## monoclinic Ca2Rh2Zn [C2/c]
DFT-r2SCAN results
resistivity times mean free path along worst axis: 29.8 ×10⁻¹⁶ Ω m²

## orthorhombic Rh2S2Y7 [Imm2]
DFT-r2SCAN results
resistivity times mean free path along worst axis: 111 ×10⁻¹⁶ Ω m²